{"compound": "Al(CH3)3* → Al(CH3)2* + CH3* elementary step on rhodium (111) with 1.9 acac ligands per square nanometre", "system": "1.57 nm² cell, acac: acetylacetonate", "method": "RPBE//rev-vdW-DF2", "remark": "an adsorbed state may be short-lived", "activation energy (Ea) relative to the adsorbed reactant state [eV]": 0.06}
{"compound": "amorphous In-Zn-O with In:Zn = 1:1", "system": "H atom (of a hydroxyl; nearest O at 1.013 and 1.52 Å; its O has In at 2.08 Å (which has 5 O), In at 2.32 Å (6 O), In at 2.39 Å (6 O)) at interstitial H (charge +1; as a hydroxyl; nearest metals Zn at 2.5 Å, In at 2.6 Å, In at 2.6 Å, In at 2.7 Å and In at 3.1 Å)", "method": "LAK on r2SCAN geometries", "remark": "such values missed their lab check, which had only other elements; a learned potential made the glass; includes a lasting rearrangement of the glass", "²H C_Q [MHz]": 0.155, "ηQ": 0.11}
{"compound": "2×1-reconstructed Ge(100) slab with both atoms of every dimer singly H-terminated", "system": "O atom (in HO3Ru; bonded to Ru) of reacted RuO4 (split into GeHO3Ru (with GeH from the slab, on Ge) and O (on Ge)), coverage 0.78 per nm²", "method": "PBEsol ΔSCF on r2SCAN+rVV10 geometries", "remark": "its lab check passed, but had no case like this; other products may be lower; less sure, as electrons probably drifted into a level that the hole pulls down", "O 1s binding energy (referenced to the vacuum level of the adsorbate-free surface, calibrated to one measured line) [eV]": 535.24}
{"compound": "amorphous SiO2 after drying, with 1.4 free OH/nm² and exposed, strained Si centers", "system": "C atom (bonded to 3 H and N; one of 4 alike) of intact adsorbed Zr(NEtMe)4, coverage 0.69 per nm²", "method": "PBEsol ΔSCF on r2SCAN+rVV10 geometries", "remark": "not checked against measurements; one small patch, and a learned potential made the glass; the surface is metastable, as it has a lower form; at best metastable, as a reacted form is lower", "C 1s chemical shift relative to C bonded to 3 H and N in gaseous tetrakis(ethylmethylamido)zirconium, averaged over 4 such atoms [eV]": 0.29}
{"compound": "reaction Al(N(CH3)2)2(acac)* → Al(N(CH3)2)(acac)* + N(CH3)2* on Al-terminated NiAl(100)", "system": "acac: acetylacetonate", "method": "optB88-vdW//rev-vdW-DF2", "remark": "the same calculation in rev-vdW-DF2 missed its lab check", "activation energy (Ea) relative to the adsorbed reactant state [eV]": 0.56, "TS energy vs. gas-phase reactant [eV]": -3.71}
{"compound": "gas-phase ligand exchange Rh(C2H4)2(acac) + SiH3N(CH3)2 → Rh(N(CH3)2)(C2H4)2 + SiH3OC(CH3)(CHC(CH3)(O))", "system": "acac: acetylacetonate", "method": "ωB97M-V//ωB97X-D3(BJ)", "remark": "not checked against measurements", "H(TS) − ΣH(isolated starting reactants) at 298 K for step 1 of 2 on the singlet path [kJ mol⁻¹]": 48.1}
{"compound": "bare monoclinic HfO2(-111)", "system": "surface O atom (bonded to 2 Hf, and to Ti of the adsorbate; 0.1 Å above the adsorbate-free surface's top heavy atom) beside the adsorbed product of the step Ti(OiPr)4 → Ti(OiPr)3* + OiPr*, coverage 0.76 per nm²", "method": "HSE06 ΔSCF on r2SCAN+rVV10 geometries", "remark": "its lab check passed, but had no case like this; the product may have lower forms", "O 1s binding energy (referenced to the vacuum level of the adsorbate-free surface, calibrated to one measured line) [eV]": 535.27, "O 1s chemical shift referenced to the substrate's own O 1s line [eV]": -0.22}
{"compound": "O vacancy near the interface of nitrided SiO2 on Si0.75Ge0.25(110) strained to Si", "system": "3.4 Å into the amorphous SiO2 from interface 1, at a site bonded to 2 Si", "method": "HSE06", "remark": "one site in one model; this method missed its lab check", "Fermi contact coupling of 29Si at the atom carrying the most spin, charge state +1 [MHz]": -1208.8}
{"compound": "diamond cubic Si", "space_group": "Fd-3m", "system": "Se on Si's site next to Sn on Si's site, net spin 0 μB at charge +2 and 1 μB at charge +1", "method": "HISS", "remark": "such values missed their lab check", "vertical emission energy for radiative electron capture at charge state +2 [eV]": 0.52, "vertical defect-to-conduction-band transition energy, initial charge +1 [eV]": 0.59, "Eem^vert (h⁺ capture, initial q = +1) [eV]": 0.82, "vertical hole photoionization energy of the defect in charge state +2 [eV]": 0.90}
{"compound": "bare GaN(10-10)", "system": "ordered monolayer of the thiol C4H10S (R-SH → RS* + H*, R = butyl, H* on a surface anion), 4.06 molecules per nm², 2 per cell", "method": "rev-vdW-DF2", "remark": "this kind of calculation missed its lab check; such changes were mostly too negative", "coating-induced vacuum level shift without band bending [eV]": -0.87}
{"compound": "Pt(111), with a quarter layer of O in fcc hollows (2×2)", "system": "etch step *Pt + *OH + HCl(g) → *Pt-Cl + H2O(g) (HCl turning OH into H2O; once the site has reacted with 1 HCl), 1.07 nm² cell", "method": "r2SCAN+rVV10", "remark": "not checked against measurements; its electronic state is in doubt; no saddle was found; the barrier from the intact adsorbed state is unknown", "max_(i<j) (Ej − Ei) along the reaction path, including desorption [eV]": 0.89}
{"compound": "Mo at the coincidence interface of Ir(111) with Ta-terminated WC-type TaN(0001)", "system": "substituting on the most open Ir site, one solute atom per 1.02 nm², matched at 16:13 surface cells, rotated by 13.9°, TaN strained by 2.7% and 2.7%", "method": "r2SCAN", "remark": "not checked against measurements; an idealized interface, with no sites tried inside the TaN", "ΔE_seg (bulk Ir substitutional reference, negative = exothermic segregation) [eV]": 1.04}